Computed values

| compound | system | method | remark | mean phonon-defect scattering rate τ⁻¹ at 2 THz from the mass perturbation VM alone [ns⁻¹] | mean phonon-defect scattering rate τ⁻¹ at 3 THz from the mass perturbation VM alone [ns⁻¹] | mean phonon-defect scattering rate τ⁻¹ at 4 THz from the mass perturbation VM alone [ns⁻¹] | mean phonon-defect scattering rate τ⁻¹ at 6 THz from the mass perturbation VM alone [ns⁻¹] | mean phonon-defect scattering rate τ⁻¹ at 8 THz from the mass perturbation VM alone [ns⁻¹] | mean phonon-defect scattering rate τ⁻¹ at 12 THz from the mass perturbation VM alone [ns⁻¹] |
|---|---|---|---|---|---|---|---|---|---|
| zinc blende SiC | substitutional In on the Si site (In_Si), charge -1, no free-carrier scattering, 1e20 defects/cm³ | r²SCAN + T-matrix and Boltzmann transport | this method missed its lab check on dopants that give free carriers | 0.80 | 6.3 | 44 | 340 | 84 | 58 |